When Li6NaSc (10-10) (space group R-3m) (5.8 Å thick) is calculated with RPBE, the work function φ is 2.06 eV.
We ran DFT (PBE) on N3Ti2Zr (110) (space group I4/mmm) (4.4 Å thick) and found that its work function φ is 2.47 eV.